First-principles data

YTeS [Cmce] | r²SCAN | formation energy per atom: -1.74 eV atom⁻¹